First-principles data

B2GP-PLYP-D3(BJ)//ωB97X-D3(BJ) gives the gas-phase dissociation GaBr3(OMe2) → GaBr2(OMe2) + Br (remark: not checked against measurements) a bond dissociation energy D_0 of 3.80 eV.

PBE0-D3(BJ)//ωB97X-D3(BJ) predicts that the gas-phase dissociation GeMe3(NEt2) → GeMe2(NEt2) + CH3 (remark: not checked against measurements) has a bond dissociation energy D_0 of 3.16 eV.

B2GP-PLYP-D3(BJ)//ωB97X-D3(BJ) predicts that the gas-phase dissociation SiH(NEt2) → SiH + NEt2 (remark: not checked against measurements) has a bond dissociation energy D_0 of 4.04 eV.

PBE0-D3(BJ)//ωB97X-D3(BJ) gives the gas-phase dissociation MoMe6 → MoMe5 + CH3 (remark: not checked against measurements) a bond dissociation energy D_0 of 0.84 eV.

PBE0-D3(BJ)//ωB97X-D3(BJ) gives the splitting of a free RuO₃F₂ molecule into neutral RuO₃F and F fragments (remark: not checked against measurements) a bond dissociation energy D_0 of 1.70 eV.

ωB97M-V//ωB97X-D3(BJ) predicts that the gas-phase dissociation MoO2F2 → MoOF2 + O (remark: not checked against measurements; unsure, as CCSD(T) disagrees) has a bond dissociation energy D_0 of 6.07 eV.

r²SCAN-D4//ωB97X-D3(BJ) predicts that the gas-phase dissociation Y(MeCp)3 → Y(MeCp)2 + MeCp (remark: not checked against measurements) has a bond dissociation energy D_0 of 3.78 eV.

CCSD(T)//ωB97X-D3(BJ) gives the gas-phase dissociation NiF → Ni + F (remark: not checked against measurements) a bond dissociation energy D_0 of 4.48 eV.

ωB97M-V//ωB97X-D3(BJ) predicts that the splitting of a free RuH(PF₃) molecule into neutral Ru(PF₃) and H fragments (remark: not checked against measurements) has a bond dissociation energy D_0 of 2.81 eV.

r²SCAN-D4//ωB97X-D3(BJ) predicts that the splitting of a free SiFCl₃ molecule into neutral SiFCl₂ and Cl fragments (remark: not checked against measurements) has a bond dissociation energy D_0 of 4.68 eV.

CCSD(T)//ωB97X-D3(BJ) gives the gas-phase dissociation SnH2(NCMe) → SnH2 + MeCN (NCMe: acetonitrile) (remark: not checked against measurements) a bond dissociation energy D_0 of 0.57 eV.

CCSD(T)//ωB97X-D3(BJ) predicts that the splitting of a free WH₂Cl₄ molecule into neutral WH₂Cl₃ and Cl fragments (remark: not checked against measurements; a structure keeps a stray imaginary mode) has a bond dissociation energy D_0 of 2.67 eV.

r²SCAN-D4//ωB97X-D3(BJ) gives the splitting of a free SiF(NH₃) molecule into neutral Si(NH₃) and F fragments (remark: not checked against measurements) a bond dissociation energy D_0 of 5.84 eV.

CCSD(T)//ωB97X-D3(BJ) predicts that the gas-phase dissociation AsH2(OtBu) → AsH(OtBu) + H (remark: not checked against measurements) has a bond dissociation energy D_0 of 2.91 eV.

r²SCAN-D4//ωB97X-D3(BJ) predicts that the gas-phase dissociation MoO2(NMe2)2 → MoO(NMe2)2 + O (remark: not checked against measurements) has a bond dissociation energy D_0 of 7.06 eV.

B2GP-PLYP-D3(BJ)//ωB97X-D3(BJ) predicts that the splitting of a free CF₃CH₂CF₃ molecule into neutral CF₃CH₂CF₂ and F fragments (parent molecule: 1,1,1,3,3,3-hexafluoropropane) (remark: not checked against measurements) has a bond dissociation energy D_0 of 5.25 eV.

B2GP-PLYP-D3(BJ)//ωB97X-D3(BJ) predicts that the gas-phase dissociation MoHCl4 → MoCl4 + H (remark: not checked against measurements) has a bond dissociation energy D_0 of 1.29 eV.

PBE0-D3(BJ)//ωB97X-D3(BJ) predicts that the gas-phase dissociation RhCp(CO)(NMe3) → RhCp(NMe3) + CO (remark: not checked against measurements) has a bond dissociation energy D_0 of 2.30 eV.

r²SCAN-D4//ωB97X-D3(BJ) predicts that the splitting of a free SnH(NH₂)₃ molecule into neutral Sn(NH₂)₃ and H fragments (remark: not checked against measurements) has a bond dissociation energy D_0 of 2.74 eV.

B2GP-PLYP-D3(BJ)//ωB97X-D3(BJ) predicts that the gas-phase dissociation Cu(acac)(C2H4) → Cu(C2H4) + acac (acac: acetylacetonato) (remark: not checked against measurements) has a bond dissociation energy D_0 of 5.02 eV.

ωB97M-V//ωB97X-D3(BJ) gives the gas-phase dissociation TaCl4(OMe) → TaCl4 + OCH3 (remark: not checked against measurements) a bond dissociation energy D_0 of 3.94 eV.

B2GP-PLYP-D3(BJ)//ωB97X-D3(BJ) gives the gas-phase dissociation 2-C4F6 → CF3CC + CF3 (parent molecule: hexafluoro-2-butyne) (remark: not checked against measurements) a bond dissociation energy D_0 of 5.38 eV.

r²SCAN-D4//ωB97X-D3(BJ) predicts that the gas-phase dissociation ZnEt2(NH3) → ZnEt(NH3) + C2H5 (remark: not checked against measurements) has a bond dissociation energy D_0 of 2.63 eV.

B2GP-PLYP-D3(BJ)//ωB97X-D3(BJ) gives the gas-phase dissociation SnF4(NHMe2) → SnF3(NHMe2) + F (remark: not checked against measurements) a bond dissociation energy D_0 of 4.78 eV.